Q: What does r2SCAN shifted to the HSE06 gap give for KO4PuRb (Cmcm, No. 63)?
A: The calculated offset of the absorption onset above the band gap is 0.31 eV, the direct absorption onset at α = 10 μm⁻¹ is 3.81 eV, the α at 589 nm (direct transitions only) is 0.00 per μm and the ideal PCE at 0.5 μm absorber thickness (direct transitions only) is 3.4 %.

Q: What does r2SCAN shifted to the HSE06 gap give for CuPdO3 (P-1)?
A: The calculated offset of the absorption onset above the band gap is 0.12 eV, the direct absorption onset at α = 10 μm⁻¹ is 2.58 eV, the α at 589 nm (direct transitions only) is 0.00 per μm and the ideal PCE at 0.5 μm absorber thickness (direct transitions only) is 11.7 %.